DFT results

the reaction HCl* + O* → OH* + Cl* on Ir(111) by rev-vdW-DF2 (remark: this method missed its lab check) -> E_TS − E_IS, with the reactants adsorbed separately as the initial state 0.05 eV
Nb2N (space group P-31m, #162), Ru diffusion by exchange with a vacancy, on the Nb sublattice, in a pair with one Nb vacancy by RPBE on r²SCAN geometries (remark: not checked against measurements; a structure wasn't relaxed in its final electronic state; activation energies built on it missed their lab check) -> activation energy for migration within the (001) plane 2.83 eV, E_m (3D), upper bound 3.32 eV, energy of the highest solute–vacancy exchange transition state above the lowest-energy solute–vacancy pair 2.83 eV
amorphous mixed oxide of indium, gallium and zinc in the atomic proportions 1:3:2, O atom (bonded to 2 Ga and 1 Zn; 3.02 Å from the defect) at an O vacancy holding two H (charge 0; as two H on metals; the missing O was bonded to 2 Ga and 1 Zn; nearest metals Ga at 1.9 Å, Ga at 2.0 Å, Zn at 2.2 Å, Ga at 3.1 Å and Ga at 3.2 Å) by LAK on r²SCAN geometries (remark: such values missed their lab check; a learned potential made the glass) -> ¹⁷O quadrupolar coupling constant C_Q 3.98 MHz
InGaZnO4 (space group P2/m, #10), Si–F complex (Si_Ga–F_i), Ga and Zn ordered in rows, charge +1, spin 1/2, about C1 symmetry, nucleus: F with 1 Ga at 1.84 Å and 1 Zn at 1.95 Å, part of the defect, 2.29 Å from the atom with the most spin by HSE06 (remark: a lower, rearranged state exists; in a test radical the isotropic part was over 25% off the all-electron value) -> smallest-magnitude principal value of the ¹⁹F hyperfine tensor 45.1 MHz, middle-magnitude ¹⁹F HFC tensor principal component 45.9 MHz, largest-magnitude ¹⁹F HFC tensor principal component 253 MHz, A_FC^core(¹⁹F) -45.7 MHz
Ni–Ge pair (neutral atoms, isolated), lowest electronic state found, classical scattering, repulsive part of the potential, vs. center-of-mass energy by scalar-relativistic LDA (remark: not checked against measurements) -> momentum-transfer cross section at 100 eV 3.50 Å², momentum-transfer cross section at 300 eV 2.26 Å², momentum-transfer cross section at 1000 eV 1.22 Å², momentum-transfer cross section at 3000 eV 0.615 Å²
dissociative ionization of gaseous W(CO)4(OH2) to W(CO)4⁺ + H2O + 2e⁻ by electron impact by ωB97M-V//ωB97X-D3(BJ) (remark: not checked against measurements; far from the other functionals) -> 0 K thermochemical limit for the reaction 8.99 eV
HNMe2 adsorbed on bare bixbyite Y2O3(111), coverage 0.52 per nm², intact by r²SCAN+rVV10 -> deformation energy of the substrate 0.06 eV, E_def(adsorbate) 0.02 eV, adsorbate-slab interaction energy, excluding deformation energies -1.33 eV, non-local dispersion part of the adsorption energy -0.26 eV
(Mg, Nb) co-doped SrTiO3 perovskite (1 Mg and 2 Nb on Ti sites per 4 f.u.), most stable configuration found, fully relaxed, P1 symmetry, pseudocubic a ≤ b ≤ c by r²SCAN+rVV10 (remark: this method missed its lab check; functionals disagree on how polar it is; the cell is polar, so this may be a frozen ferroelectric's response; omits the quantum motion that keeps real SrTiO3 non-polar) -> wavenumber of the soft transverse optical phonon polarised along a 48 cm⁻¹, soft phonon frequency for polarization along b 35 cm⁻¹, soft phonon frequency for polarization along c 35 cm⁻¹, ratio of the soft-mode dielectric strength to the ionic permittivity along a 0.26, soft-mode fraction of the ionic dielectric constant along b 0.20, proportion of the ionic dielectric response along c arising from the soft phonon 0.11
BN (space group F-43m, #216), Ga-on-B substitution (Ga_B), neutral, defect concentration 1 × 10²⁰ cm⁻³ by HSE06 (partly with r²SCAN force constants) + T-matrix and Boltzmann transport (remark: the same calculation in r2SCAN missed its lab check) -> average inverse relaxation time for phonon-defect scattering at 3 THz (force-constant change ΔK only) 0.041 ns⁻¹, average inverse relaxation time for phonon-defect scattering at 4 THz (force-constant change ΔK only) 0.13 ns⁻¹, average inverse relaxation time for phonon-defect scattering at 6 THz (force-constant change ΔK only) 0.81 ns⁻¹, average inverse relaxation time for phonon-defect scattering at 8 THz (force-constant change ΔK only) 3.5 ns⁻¹, average inverse relaxation time for phonon-defect scattering at 12 THz (force-constant change ΔK only) 45 ns⁻¹, average inverse relaxation time for phonon-defect scattering at 16 THz (force-constant change ΔK only) 100 ns⁻¹
aqueous cleavage of the Si-N bond of SiCl(OH)2-NHSiH3 (a cluster model of nitride with leftover Cl) by HF, associative attack at 1 molar etchant, with 3 more water molecules included explicitly by r²SCAN-D4/SMD//B3LYP-D4 (remark: this method missed its lab check) -> G_rel of the reactant complex (RC) at 25 °C, with the infinitely separated reactants set to zero 12.1 kJ mol⁻¹, G(TS1) − ΣG(isolated reactants) at 25 °C (Si–F bond formation and 2 H transfers) 38.7 kJ mol⁻¹, ΔG for forming the first intermediate, an adduct, from the separate reactants at 25 °C 7.8 kJ mol⁻¹, G(INT2, adduct) − G(separated reactants) at 25 °C -17.9 kJ mol⁻¹, relative Gibbs energy of TS3 (Si-N scission, 25 °C, separated reactants = 0) -3.0 kJ mol⁻¹, ΔG of the product complex vs. separated reactants (25 °C) -52.2 kJ mol⁻¹
extra Mo atom in organosilicate glass (SiCOH) with CH2 as a quarter of its bridges, midgap Fermi level by r²SCAN+rVV10 on r²SCAN geometries (remark: not checked against measurements; the glass is a bond-switching model; no lower charge was tried) -> ground-state charge state 1 e
Cl-covered Si(001)-2×1, with one P atom just under the site, reaction H2(g) + Cl* → H* + HCl(g) (exchange with a surface group; the two bonds swap partners) at a surface Si atom, 2.36 nm² cell by rev-vdW-DF2//r²SCAN+rVV10 (remark: not checked against measurements) -> pre-reaction adsorption energy, negative when bound -0.04 eV, ΔE_rxn from the separated reactants to the separated products 0.78 eV, reaction energy ΔE, separated reactants → adsorbed products (before desorption) 0.61 eV, desorption energy E_des (gaseous product) 0.17 eV